{"formula": "PtSi", "sg": "#140", "case": "(110)-oriented surface, 11.6 Å film", "xc": "DFT-HSE06", "mean density of states in a window of roughly ±0.2 eV centred on EF [states/eV per atom]": 0.198}